Relaxed structures from a DFT study of interstitial O near the interface of amorphous Al2O3 on amorphous SiO2

They can include metastable forms and reference structures, such as a clean host or a free molecule. Learned potentials proposed many of the starting structures, and made any amorphous part.

A periodic cell (Al52O149Si35, charge -2), relaxed in r2SCAN:
236
Lattice="11 0 0 0 11 0 0 0 24.3453" pbc="T T T"
Al 2.4 8.307 0.138
Al 5.342 0.871 0.215
Al 2.504 2.825 0.217
O 2.867 6.181 0.254
Si 7.128 7.274 0.293
O 4.228 8.502 0.36
O 1.083 1.833 0.479
Si 8.91 5.008 0.477
O 4.059 2.046 0.591
Al 5.992 4.665 0.615
O 2.502 10.104 0.737
Al 1.026 0.068 0.834
Al 10.519 2.658 0.923
O 9.386 1.433 1.219
O 7.647 4.227 1.194
O 6.049 6.397 1.188
Al 9.819 7.64 1.317
O 8.051 8.16 1.333
O 9.591 5.896 1.69
O 1.793 7.798 1.737
O 5.16 0.044 1.795
O 2.611 3.633 1.84
Al 4.039 9.668 1.818
Al 2.342 6.113 1.99
O 5.412 3.99 2.11
Al 4.14 2.847 2.265
O 10.893 3.432 2.456
O 0.641 10.672 2.54
Al 8.483 1.157 2.632
O 10.45 8.41 2.697
O 5.639 8.404 2.786
Al 5.366 6.653 2.908
Al 7.328 8.972 2.916
O 7.502 10.708 2.86
Al 1.257 8.993 2.966
O 7.046 2.155 3.099
Al 7.106 3.996 3.058
Al 10.28 5.01 3.108
O 1.182 5.389 3.112
O 3.648 6.274 3.217
Al 5.9 0.74 3.344
Al 1.462 3.522 3.308
O 3.073 9.589 3.293
O 4.396 1.847 3.678
O 8.719 4.243 3.772
O 1.614 1.805 3.906
O 6.337 5.545 3.911
Al 0.299 0.661 3.956
O 9.625 1.267 3.99
O 8.23 8.206 4.184
O 10.096 6.151 4.402
Al 10.104 7.88 4.432
O 2.742 3.845 4.51
O 0.918 8.401 4.595
O 5.486 10.556 4.609
Al 2.909 5.578 4.828
Al 3.838 9.971 4.851
Al 3.113 2.075 5.001
Al 9.477 2.28 5.449
O 10.914 3.304 5.434
Al 9.102 5.078 5.481
O 0.191 10.746 5.496
O 2.925 0.302 5.612
O 4.359 5.394 5.778
Al 6.174 5.788 5.772
O 3.463 8.534 5.783
O 7.914 6.226 6.038
Al 7.813 8.042 5.988
O 6.603 1.487 6.133
O 1.888 6.385 6.125
Al 1.756 8.132 6.089
O 8.466 3.497 6.186
O 9.804 8.266 6.232
O 7.924 9.88 6.151
Al 6.438 10.805 6.151
O 5.997 7.523 6.325
Al 9.639 10.276 6.503
Al 1.536 10.97 6.646
O 3.542 2.616 6.734
O 9.477 1.123 6.763
O 6.163 4.263 6.807
O 10.252 5.45 6.846
Al 4.444 4.132 7.033
Al 7.12 2.811 7.084
Al 0.02 3.929 7.074
O 5.4 9.84 7.115
Al 4.533 8.169 7.194
O 1.578 9.377 7.45
O 1.671 4.212 7.612
O 1.192 1.345 7.682
Al 9.844 6.85 7.862
Al 1.976 5.961 7.988
O 3.731 6.652 7.983
Al 2.395 2.674 8.181
O 10.01 10.363 8.248
Al 10.422 1.228 8.371
O 10.164 3.059 8.423
O 8.492 8.031 8.426
O 0.542 6.968 8.553
O 3.904 9.03 8.727
O 6.781 2.581 8.831
O 4.305 4.069 8.825
O 8.813 5.704 8.938
Al 5.539 9.892 8.875
O 7.205 10.665 8.955
Al 2.27 9.35 9.187
Al 8.652 9.659 9.174
Al 7.473 6.826 9.429
O 4.938 0.469 9.54
O 6.061 5.649 9.541
Al 9.627 4.293 9.646
Al 4.189 5.9 9.553
Al 5.926 3.868 9.682
O 6.207 8.342 9.653
O 2.416 5.596 9.781
O 2.041 2.679 9.89
Al 6.66 1.062 10.026
O 2.304 10.872 10.063
O 10.762 0.981 10.19
O 0.16 4.838 10.203
Al 0.673 6.628 10.449
O 1.944 8.124 10.53
O 8.215 1.396 10.742
O 9.117 9.951 10.82
Al 1.494 1.305 10.884
Al 1.729 4.245 10.883
Al 4.041 0.008 11.006
O 8.685 4.016 11.045
O 10.248 7.517 11.008
Si 9.449 0.484 11.144
O 4.335 6.9 11.12
O 7.639 7.095 11.208
O 5.851 3.219 11.29
Al 5.904 7.877 11.34
O 4.095 9.317 11.533
Si 3.176 8.005 11.63
O 5.818 0.326 11.727
O 3.093 3.978 11.936
O 2.995 0.931 12.128
O 1.228 5.855 12.078
Si 9.065 7.3 12.054
O 0.815 2.394 12.183
Si 8.834 4.443 12.578
O 9.899 0.744 12.68
O 9.399 5.925 12.85
Si 6.188 3.432 12.87
O 6.065 8.28 12.99
O 2.633 7.677 13.122
Si 10.636 2.086 13.246
O 7.343 4.49 13.185
O 8.716 8.408 13.204
Si 6.118 0.517 13.316
O 9.724 3.392 13.424
O 6.669 2.017 13.524
Si 3.374 3.951 13.492
Si 1.731 6.352 13.517
O 4.963 4.053 13.716
Si 3.2 1.02 13.751
Si 7.283 8.814 13.864
O 7.139 10.443 13.973
O 4.668 0.43 14.077
O 2.962 2.545 14.229
O 2.612 5.19 14.237
O 2.119 0.102 14.538
O 0.56 6.745 14.582
O 0.061 1.7 14.77
O 7.188 8.129 15.335
Si 0.986 0.655 15.553
Si 10.949 6.652 16.067
O 0.17 10.423 16.185
O 9.789 5.538 16.364
O 10.277 8.064 16.502
O 1.692 1.372 16.805
Si 6.893 7.992 16.895
O 1.155 6.329 17.094
O 5.416 7.402 17.232
Si 10.67 9.399 17.313
O 7.791 6.803 17.542
O 7.065 9.523 17.487
O 8.17 1.266 17.66
O 1.659 3.806 17.661
Si 8.859 5.609 17.703
O 8.23 4.094 17.949
O 3.223 8.393 17.975
Si 1.807 2.275 18.102
Si 1.842 5.33 18.139
O 3.411 5.747 18.147
O 9.46 10.046 18.155
Si 7.99 10.684 18.176
Si 4.227 7.153 18.268
O 0.726 9.007 18.466
Si 8.025 2.615 18.616
O 3.258 2.026 18.792
O 9.752 6.132 18.963
Si 2.206 9.02 19.054
O 0.72 1.806 19.24
O 6.542 2.399 19.281
O 2.604 10.538 19.348
O 1.134 5.404 19.615
O 7.337 10.891 19.655
O 4.694 7.183 19.842
Si 3.318 0.856 19.91
O 9.06 2.502 19.881
O 4.835 0.51 20.198
Si 6.341 1.056 20.197
Si 10.686 5.817 20.25
O 2.348 8.106 20.39
Si 0.8 1.456 20.837
O 9.787 4.744 21.057
Si 3.665 7.449 21.082
O 2.399 1.337 21.184
O 0.031 0.12 21.297
Si 9.566 3.189 21.271
O 10.97 6.889 21.397
O 6.601 1.374 21.726
O 0.035 2.614 21.663
O 3.367 6.125 21.961
O 4.355 8.543 22.049
O 9.944 9.022 22.179
O 8.489 2.925 22.451
Si 10.171 10.562 22.578
Si 10.997 7.88 22.672
O 8.761 0.337 22.755
Si 7.707 1.556 22.876
O 1.529 8.278 23.008
O 2.508 3.943 23.277
Si 3.433 5.256 23.336
Si 5.086 9.018 23.381
O 5.192 10.59 23.426
O 6.502 8.224 23.527
O 4.97 4.794 23.61
O 8.03 6.096 23.936
O 10.954 10.539 23.967
O 10.423 7.366 24.093
O 6.838 1.696 24.227
O 10.021 4.027 24.278

A periodic cell (Al52O149Si35), relaxed in r2SCAN:
236
Lattice="11 0 0 0 11 0 0 0 24.3453" pbc="T T T"
Al 2.368 8.511 0.035
Al 5.397 1.038 0.118
Al 2.498 2.918 0.104
O 2.877 6.372 0.209
Si 7.116 7.471 0.231
O 1.022 1.983 0.306
O 4.166 8.799 0.302
Si 8.87 5.21 0.417
O 4.11 2.209 0.453
Al 5.958 4.875 0.58
O 2.332 10.37 0.579
Al 0.789 0.256 0.727
Al 10.503 2.844 0.805
O 7.611 4.389 1.106
O 9.495 1.514 1.166
O 6.058 6.596 1.163
Al 9.842 7.792 1.228
O 8.089 8.367 1.22
Al 3.792 10.086 1.585
O 5.116 0.235 1.716
O 2.616 3.677 1.738
O 9.485 6.088 1.666
O 1.873 8.072 1.685
Al 2.363 6.387 1.919
O 5.403 4.158 2.068
Al 4.163 2.968 2.151
O 10.891 3.562 2.377
Al 8.486 1.296 2.525
O 0.578 10.902 2.485
O 10.504 8.565 2.592
Al 7.396 9.13 2.81
O 7.472 10.87 2.759
O 1.165 5.565 2.892
Al 5.415 6.819 2.908
O 5.786 8.504 2.934
Al 1.235 9.245 2.868
Al 7.103 4.145 2.982
Al 10.3 5.171 2.97
O 7.062 2.307 3.058
Al 5.908 0.894 3.243
Al 1.5 3.708 3.153
O 3.667 6.481 3.17
O 3.043 9.931 3.163
O 4.398 2.021 3.612
O 8.733 4.411 3.663
Al 0.279 0.918 3.9
O 9.554 1.386 3.944
O 1.628 2.025 3.873
O 6.345 5.646 3.914
O 8.366 8.405 4.061
O 10.155 6.287 4.31
Al 10.179 8.018 4.314
O 2.737 4.103 4.398
O 0.959 8.584 4.497
Al 3.841 10.312 4.675
O 5.526 10.861 4.659
Al 3.013 5.783 4.754
Al 3.123 2.366 4.962
Al 9.105 5.207 5.321
Al 9.361 2.385 5.394
O 10.833 3.316 5.394
O 0.207 10.929 5.428
O 2.964 0.558 5.583
O 3.534 8.822 5.594
Al 6.194 5.96 5.748
O 4.379 5.734 5.808
Al 7.856 8.238 5.77
O 8.33 3.67 6.034
O 7.983 6.413 5.997
Al 1.848 8.353 5.951
O 1.964 6.609 6.082
O 6.074 7.753 6.121
O 7.941 10.057 6.086
Al 6.472 0.052 6.206
O 9.815 8.369 6.155
Al 9.662 10.445 6.422
Al 1.557 0.178 6.56
O 6.521 1.69 6.596
O 9.445 1.248 6.725
O 3.484 2.985 6.651
O 10.28 5.489 6.693
Al 4.696 8.529 6.875
Al 10.943 3.929 7.005
O 6.065 4.619 7.015
Al 7.077 3.191 7.144
Al 4.298 4.56 7.246
O 5.56 10.012 7.231
O 1.641 9.539 7.32
Al 9.789 6.931 7.563
O 1.224 1.476 7.682
O 1.508 4.246 7.655
Al 1.793 5.959 7.786
Al 2.479 2.822 8.232
O 10.084 10.496 8.169
Al 10.466 1.327 8.32
O 3.483 5.871 8.315
O 10.084 3.122 8.357
O 0.434 6.997 8.402
O 8.742 8.135 8.483
O 3.934 8.773 8.497
O 8.696 5.697 8.702
O 7.314 3.316 8.949
O 4.193 3.595 8.94
Al 2.365 9.409 8.991
Al 5.662 9.621 8.965
Al 8.903 9.72 9.217
Al 8.941 4.059 9.329
Al 7.713 6.998 9.331
O 7.276 10.376 9.331
O 6.163 7.881 9.462
O 5.005 0.118 9.696
Al 5.764 3.647 9.808
O 1.857 2.762 9.917
O 2.369 10.894 9.93
Al 3.615 5.334 10.112
O 10.774 1.063 10.166
O 1.666 5.469 10.159
Al 0.611 6.903 10.183
O 1.805 8.244 10.284
O 5.512 5.286 10.353
Al 6.61 0.647 10.508
Al 1.526 1.272 10.791
O 9.495 9.893 10.825
O 8.23 1.234 10.921
O 9.736 4.165 10.882
O 5.854 2.414 11.086
O 7.692 6.721 11.06
O 3.901 6.898 11.05
Al 5.755 6.984 11.053
O 10.227 7.256 11.097
Al 3.957 10.844 11.083
Si 9.601 0.44 11.201
Al 1.42 3.987 11.267
Si 2.839 8.003 11.602
O 3.237 4.175 11.664
O 3.557 9.364 11.869
O 5.73 10.941 11.934
O 3.032 1.023 12.025
Si 8.965 7.082 12.065
O 0.876 2.396 12.176
O 7.531 3.99 12.209
Si 9.109 4.313 12.373
O 5.887 7.997 12.462
Si 6.37 2.975 12.581
O 0.83 4.973 12.624
O 10.125 0.658 12.718
O 1.923 7.384 12.765
O 9.184 5.79 13.005
O 8.478 8.297 13.011
Si 10.729 2.05 13.309
O 5.24 3.88 13.301
Si 3.635 4.041 13.257
O 9.664 3.231 13.406
Si 6.009 0.264 13.496
O 6.782 1.706 13.505
Si 1.58 5.999 13.585
Si 6.946 8.47 13.552
Si 3.159 1.12 13.663
O 3.039 2.704 13.982
O 3.023 5.328 14.032
O 6.806 10.013 14.103
O 4.565 0.512 14.176
O 2.021 0.207 14.351
O 0.138 1.824 14.85
O 0.672 6.409 14.845
O 6.596 7.43 14.785
Si 1.013 0.66 15.542
O 7.668 7.712 15.749
O 0.092 10.483 16.119
Si 0.04 6.521 16.315
O 9.773 5.537 16.567
O 10.517 8.023 16.611
O 1.922 1.248 16.725
O 5.548 7.142 17.336
Si 7.026 7.787 17.271
Si 10.761 9.445 17.316
O 1.187 6.143 17.381
O 7.096 9.369 17.725
O 8.242 1.14 17.76
O 1.64 3.597 17.762
O 3.198 8.012 17.793
O 8.311 3.979 18.046
Si 8.954 5.489 17.969
Si 1.877 2.051 18.108
O 7.916 6.725 18.107
O 3.525 5.452 18.244
O 9.515 9.934 18.214
Si 1.939 5.082 18.319
Si 4.276 6.901 18.28
Si 8.046 10.579 18.335
O 0.958 9.324 18.377
Si 8.116 2.506 18.7
Si 2.429 8.951 18.845
O 3.28 1.899 18.904
O 3.299 10.293 18.969
O 0.744 1.357 19.07
O 9.97 5.844 19.17
O 6.61 2.345 19.306
O 1.341 5.117 19.838
O 4.7 7.164 19.84
O 7.404 10.868 19.814
Si 3.472 0.607 19.867
O 9.154 2.406 19.966
Si 6.438 1.088 20.326
O 2.379 8.175 20.273
O 4.931 0.593 20.473
Si 10.896 5.559 20.453
Si 0.793 1.071 20.683
O 2.325 0.646 21.032
Si 3.667 7.548 21.04
O 10.704 0.023 21.229
Si 9.852 2.951 21.334
O 9.988 4.535 21.319
O 0.393 2.445 21.427
O 0.177 6.72 21.499
O 6.795 1.628 21.781
O 3.335 6.267 21.945
O 4.344 8.687 21.972
O 9.906 8.81 22.154
Si 9.982 10.367 22.541
O 9.057 2.445 22.65
Si 0.09 7.817 22.654
O 8.48 10.918 22.81
O 1.562 8.435 22.888
Si 7.853 1.399 22.967
O 2.482 4.104 23.233
Si 3.41 5.409 23.305
Si 5.054 9.214 23.295
O 5.173 10.786 23.318
O 6.448 8.404 23.486
O 4.95 4.957 23.577
O 8.019 6.304 23.865
O 10.792 10.497 23.917
O 10.624 7.344 24.13
O 9.992 4.246 24.238
O 6.993 1.678 24.307

A periodic cell (Al52O149Si35), relaxed in r2SCAN:
236
Lattice="11 0 0 0 11 0 0 0 24.3453" pbc="T T T"
Al 2.377 8.37 0.043
Al 2.506 2.89 0.147
Al 5.317 0.944 0.16
O 2.852 6.299 0.183
Si 7.134 7.408 0.225
O 1.062 1.923 0.37
Si 8.902 5.137 0.395
O 4.191 8.615 0.357
O 4.077 2.147 0.528
Al 5.995 4.808 0.569
O 2.419 10.241 0.61
Al 0.929 0.181 0.758
Al 10.528 2.788 0.829
O 7.648 4.332 1.115
O 9.445 1.522 1.155
O 6.078 6.533 1.156
Al 9.849 7.744 1.238
O 8.093 8.303 1.23
O 9.537 6.017 1.641
Al 3.872 9.915 1.634
O 1.862 7.959 1.695
O 5.125 0.147 1.761
O 2.637 3.713 1.762
Al 2.382 6.274 1.924
O 5.437 4.117 2.072
Al 4.171 2.959 2.187
O 10.925 3.53 2.381
Al 8.511 1.264 2.547
O 0.644 10.843 2.499
O 10.519 8.527 2.597
Al 7.404 9.093 2.81
O 7.501 10.834 2.768
Al 5.437 6.77 2.891
O 5.78 8.472 2.901
Al 1.271 9.165 2.874
Al 7.138 4.107 2.985
Al 10.32 5.13 2.985
O 1.186 5.521 2.963
O 7.091 2.269 3.087
Al 5.933 0.858 3.249
Al 1.514 3.674 3.203
O 3.694 6.42 3.162
O 3.074 9.827 3.193
O 4.433 1.994 3.628
O 8.766 4.364 3.682
Al 0.335 0.864 3.898
O 9.617 1.361 3.943
O 1.672 1.985 3.883
O 6.388 5.626 3.906
O 8.375 8.384 4.069
O 10.155 6.271 4.301
Al 10.197 7.998 4.324
O 2.778 4.062 4.426
O 0.983 8.54 4.514
Al 3.879 10.275 4.684
O 5.563 10.828 4.669
Al 3.04 5.752 4.766
Al 3.179 2.337 4.985
Al 9.139 5.203 5.338
Al 9.435 2.395 5.376
O 10.902 3.346 5.371
O 0.264 10.901 5.436
O 3.017 0.537 5.59
O 3.58 8.802 5.629
Al 6.237 5.952 5.741
O 4.428 5.7 5.792
Al 7.898 8.23 5.788
O 8.013 6.402 6.001
Al 1.889 8.332 5.966
O 8.41 3.663 6.056
O 2.014 6.59 6.11
O 6.115 7.743 6.14
O 8 10.06 6.083
Al 6.53 0.051 6.202
O 9.848 8.355 6.163
Al 9.714 10.451 6.425
Al 1.608 0.171 6.565
O 6.582 1.691 6.58
O 9.527 1.26 6.714
O 3.557 2.963 6.68
O 10.322 5.499 6.705
Al 4.757 8.54 6.902
Al 0.016 3.949 6.993
O 6.129 4.609 7.011
Al 7.146 3.183 7.144
Al 4.366 4.558 7.247
O 5.641 10.013 7.243
O 1.704 9.54 7.332
Al 9.849 6.934 7.593
O 1.293 1.479 7.681
O 1.582 4.254 7.659
Al 1.872 5.965 7.837
Al 2.541 2.825 8.239
O 10.15 10.508 8.17
Al 10.537 1.339 8.316
O 10.169 3.134 8.35
O 3.583 5.902 8.305
O 0.492 6.996 8.428
O 8.799 8.148 8.5
O 4.027 8.81 8.525
O 8.753 5.718 8.738
O 7.411 3.313 8.943
O 4.288 3.649 8.964
Al 2.462 9.467 8.981
Al 5.744 9.661 8.987
Al 8.97 9.737 9.222
Al 9.035 4.072 9.332
O 7.362 10.43 9.313
Al 7.774 7.024 9.374
O 6.256 7.955 9.573
O 5.104 0.199 9.674
Al 5.878 3.685 9.807
O 1.949 2.785 9.931
O 2.469 10.945 9.932
Al 3.763 5.356 10.093
O 1.783 5.507 10.149
O 10.87 1.072 10.164
Al 0.717 6.943 10.208
O 1.929 8.279 10.235
O 5.674 5.325 10.36
Al 6.714 0.704 10.485
Al 1.607 1.3 10.81
O 9.551 9.914 10.834
O 8.337 1.282 10.905
O 9.872 4.188 10.871
O 4.057 6.911 11.033
O 5.957 2.454 11.086
O 7.816 6.801 11.11
O 10.357 7.327 11.148
Al 4.069 10.919 11.066
Si 9.689 0.462 11.196
Al 5.9 7.013 11.176
Al 1.535 4.026 11.274
Si 3.007 8.046 11.507
O 3.362 4.204 11.653
O 3.781 9.375 11.76
O 5.849 10.985 11.913
O 3.103 1.019 12.066
Si 9.092 7.134 12.112
O 0.976 2.429 12.193
O 7.656 4.026 12.177
Si 9.236 4.335 12.361
Si 6.498 3.013 12.569
O 0.979 5.033 12.641
O 10.228 0.669 12.707
O 2.079 7.449 12.651
O 6.036 7.821 12.736
O 9.324 5.806 12.991
O 8.605 8.283 13.138
Si 3.771 4.091 13.244
Si 10.822 2.057 13.317
O 5.375 3.924 13.295
O 9.768 3.246 13.397
Si 6.138 0.303 13.474
O 6.916 1.743 13.487
Si 1.77 6.104 13.52
Si 3.279 1.171 13.7
Si 7.096 8.455 13.763
O 3.166 2.764 13.982
O 3.189 5.408 13.994
O 6.927 10.062 14.092
O 4.701 0.568 14.165
O 2.186 0.279 14.475
O 0.958 6.75 14.74
O 0.196 1.787 14.858
O 6.984 7.756 15.219
Si 1.083 0.666 15.604
O 9.877 5.534 15.632
Si 0.027 6.643 16.029
O 0.243 10.398 16.111
O 10.29 8.036 16.394
O 9.529 4.695 16.76
Si 6.813 7.818 16.813
O 1.821 1.284 16.878
O 5.345 7.266 17.227
Si 10.645 9.381 17.22
O 0.914 6.19 17.276
O 7.043 9.377 17.315
O 7.769 6.674 17.457
O 7.982 1.186 17.698
O 1.752 3.716 17.69
Si 8.626 5.414 17.945
O 3.171 8.395 17.92
O 9.398 10.034 17.992
Si 7.884 10.56 18.101
Si 1.877 2.202 18.184
Si 1.748 5.225 18.24
O 3.277 5.764 18.237
Si 4.146 7.141 18.271
O 7.842 4.03 18.352
O 0.655 8.978 18.405
Si 7.828 2.455 18.768
O 3.3 1.942 18.926
Si 2.131 8.993 19.003
O 9.581 6.086 19.079
O 0.731 1.765 19.272
O 2.494 10.505 19.349
O 6.373 2.147 19.425
O 7.22 10.637 19.596
O 0.989 5.191 19.679
O 4.664 7.251 19.821
O 8.966 2.308 19.941
Si 3.279 0.736 20.011
O 4.745 0.238 20.349
Si 6.258 0.767 20.276
Si 10.57 5.691 20.308
O 2.273 8.059 20.324
Si 0.765 1.385 20.865
Si 3.614 7.485 21.045
O 9.648 4.624 21.088
O 10.978 0.048 21.288
O 2.349 1.234 21.268
Si 9.496 3.061 21.292
O 10.946 6.751 21.434
O 10.985 2.538 21.682
O 6.611 1.112 21.781
O 3.338 6.148 21.895
O 4.269 8.578 22.043
O 9.92 8.928 22.148
O 8.45 2.803 22.496
Si 0.012 7.822 22.625
Si 10.143 10.463 22.564
O 8.738 0.203 22.806
Si 7.704 1.425 22.91
O 1.529 8.308 22.904
O 2.488 4.024 23.232
Si 3.412 5.332 23.287
Si 5.021 9.099 23.343
O 5.037 10.671 23.404
O 6.463 8.356 23.485
O 4.95 4.895 23.589
O 8.016 6.224 23.859
O 10.899 10.453 23.973
O 10.515 7.328 24.08
O 10.013 4.156 24.202
O 6.872 1.632 24.273

A periodic cell (Al52O149Si35), relaxed in r2SCAN:
236
Lattice="11 0 0 0 11 0 0 0 24.3453" pbc="T T T"
Al 2.372 8.51 0.04
Al 5.4 1.037 0.123
Al 2.503 2.918 0.108
O 2.881 6.371 0.213
Si 7.12 7.47 0.234
O 1.027 1.982 0.311
O 4.17 8.796 0.306
Si 8.875 5.209 0.419
O 4.114 2.208 0.458
Al 5.963 4.873 0.584
O 2.337 10.368 0.583
Al 0.795 0.255 0.731
Al 10.508 2.843 0.808
O 7.616 4.388 1.109
O 9.498 1.514 1.169
O 6.062 6.594 1.166
Al 9.845 7.791 1.232
O 8.092 8.366 1.224
Al 3.797 10.084 1.59
O 5.12 0.234 1.72
O 2.621 3.678 1.742
O 9.489 6.086 1.668
O 1.876 8.07 1.688
Al 2.367 6.384 1.923
O 5.408 4.157 2.072
Al 4.167 2.967 2.155
O 10.896 3.562 2.38
Al 8.49 1.296 2.527
O 0.582 10.901 2.489
O 10.508 8.565 2.595
Al 7.399 9.129 2.813
O 7.476 10.87 2.762
O 1.169 5.564 2.898
Al 5.42 6.818 2.912
O 5.789 8.504 2.937
Al 1.24 9.243 2.872
Al 7.108 4.144 2.985
Al 10.304 5.17 2.973
O 7.067 2.306 3.062
Al 5.912 0.893 3.247
Al 1.504 3.707 3.158
O 3.672 6.479 3.173
O 3.047 9.929 3.167
O 4.402 2.02 3.616
O 8.738 4.41 3.666
Al 0.283 0.917 3.903
O 9.559 1.385 3.946
O 1.633 2.023 3.876
O 6.35 5.645 3.918
O 8.369 8.404 4.064
O 10.157 6.287 4.312
Al 10.182 8.018 4.318
O 2.741 4.101 4.402
O 0.963 8.582 4.501
Al 3.845 10.311 4.678
O 5.53 10.86 4.662
Al 3.017 5.782 4.757
Al 3.128 2.364 4.966
Al 9.108 5.207 5.324
Al 9.365 2.383 5.397
O 10.837 3.313 5.397
O 0.211 10.928 5.432
O 2.968 0.557 5.587
O 3.538 8.82 5.598
O 4.383 5.732 5.811
Al 6.198 5.959 5.751
Al 7.859 8.237 5.773
O 8.335 3.669 6.037
O 7.987 6.412 6.001
Al 1.852 8.352 5.955
O 1.968 6.607 6.086
O 6.078 7.751 6.124
O 7.945 10.056 6.089
Al 6.476 0.051 6.209
O 9.818 8.368 6.158
Al 9.666 10.444 6.425
Al 1.561 0.177 6.563
O 6.525 1.689 6.599
O 9.449 1.247 6.728
O 3.489 2.983 6.655
O 10.284 5.488 6.695
Al 4.7 8.527 6.879
Al 10.947 3.928 7.008
O 6.069 4.618 7.019
Al 7.081 3.19 7.147
Al 4.302 4.559 7.249
O 5.564 10.011 7.234
O 1.645 9.537 7.323
Al 9.792 6.929 7.566
O 1.228 1.474 7.685
O 1.512 4.244 7.658
Al 1.796 5.958 7.789
Al 2.482 2.821 8.236
O 10.087 10.495 8.172
Al 10.469 1.326 8.323
O 3.487 5.871 8.318
O 10.088 3.121 8.36
O 0.437 6.995 8.405
O 8.746 8.134 8.487
O 3.938 8.772 8.501
O 8.7 5.696 8.704
O 4.196 3.596 8.945
O 7.318 3.314 8.952
Al 2.368 9.407 8.994
Al 5.666 9.62 8.968
Al 8.907 9.719 9.221
Al 8.945 4.058 9.332
Al 7.717 6.996 9.333
O 7.279 10.375 9.335
O 6.167 7.88 9.464
O 5.008 0.117 9.699
Al 5.768 3.646 9.811
O 1.861 2.76 9.92
O 2.372 10.892 9.934
Al 3.619 5.331 10.114
O 10.778 1.062 10.169
O 1.67 5.467 10.161
Al 0.615 6.901 10.185
O 1.808 8.242 10.287
O 5.517 5.285 10.355
Al 6.613 0.646 10.512
Al 1.529 1.27 10.795
O 9.499 9.892 10.828
O 8.234 1.232 10.925
O 9.74 4.163 10.884
O 5.857 2.413 11.089
O 7.695 6.72 11.063
O 3.905 6.896 11.053
Al 5.759 6.982 11.056
O 10.231 7.254 11.1
Al 3.96 10.842 11.086
Si 9.604 0.439 11.205
Al 1.423 3.985 11.27
Si 2.843 8.001 11.605
O 3.241 4.173 11.667
O 3.56 9.362 11.872
O 5.733 10.94 11.938
O 3.036 1.021 12.029
Si 8.969 7.081 12.067
O 0.88 2.395 12.179
O 7.535 3.989 12.212
Si 9.113 4.312 12.376
O 5.89 7.995 12.464
Si 6.374 2.973 12.584
O 0.833 4.972 12.627
O 10.129 0.657 12.722
O 1.927 7.382 12.767
O 9.187 5.789 13.007
O 8.481 8.296 13.013
Si 10.732 2.049 13.312
O 5.244 3.879 13.304
Si 3.638 4.04 13.26
O 9.668 3.23 13.409
Si 6.013 0.263 13.5
O 6.785 1.704 13.509
Si 1.583 5.997 13.588
Si 6.95 8.469 13.554
Si 3.164 1.119 13.667
O 3.043 2.702 13.986
O 3.025 5.326 14.035
O 6.81 10.011 14.106
O 4.569 0.51 14.18
O 2.025 0.206 14.355
O 0.673 6.408 14.846
O 6.6 7.428 14.787
O 0.141 1.823 14.853
Si 1.018 0.661 15.546
O 7.669 7.715 15.751
O 0.099 10.484 16.125
Si 0.04 6.523 16.315
O 9.773 5.539 16.57
O 10.517 8.025 16.61
O 1.927 1.252 16.728
O 5.547 7.147 17.337
Si 7.025 7.792 17.272
Si 10.761 9.444 17.319
O 1.188 6.145 17.381
O 7.094 9.374 17.724
O 8.241 1.145 17.761
O 1.643 3.6 17.764
O 3.198 8.016 17.798
Si 8.954 5.494 17.972
Si 1.882 2.055 18.111
O 8.312 3.984 18.053
O 7.915 6.73 18.109
O 3.527 5.456 18.246
O 9.514 9.936 18.212
Si 1.94 5.086 18.321
Si 4.277 6.905 18.283
Si 8.046 10.582 18.334
O 0.953 9.318 18.385
Si 8.116 2.51 18.703
O 3.286 1.903 18.906
Si 2.426 8.952 18.851
O 3.291 10.297 18.974
O 0.75 1.361 19.074
O 9.972 5.855 19.17
O 6.611 2.348 19.311
O 1.341 5.122 19.839
O 4.702 7.166 19.843
O 7.407 10.87 19.815
Si 3.474 0.612 19.87
O 9.156 2.406 19.967
Si 6.44 1.088 20.328
O 2.381 8.175 20.278
O 4.933 0.59 20.473
Si 10.896 5.564 20.454
Si 0.797 1.079 20.689
O 2.329 0.657 21.038
Si 3.669 7.549 21.044
O 10.711 0.027 21.233
Si 9.851 2.956 21.335
O 9.984 4.539 21.315
O 0.393 2.451 21.431
O 0.178 6.72 21.503
O 6.794 1.626 21.785
O 3.339 6.266 21.948
O 4.347 8.686 21.976
O 9.912 8.814 22.155
Si 9.988 10.37 22.543
O 9.053 2.451 22.65
Si 0.093 7.819 22.657
O 8.486 10.921 22.811
O 1.566 8.435 22.892
Si 7.855 1.401 22.969
O 2.486 4.102 23.237
Si 3.415 5.407 23.309
Si 5.058 9.213 23.3
O 5.177 10.785 23.323
O 6.452 8.402 23.49
O 4.954 4.956 23.58
O 8.024 6.303 23.868
O 10.797 10.5 23.919
O 10.626 7.347 24.133
O 9.997 4.245 24.241
O 6.996 1.677 24.311
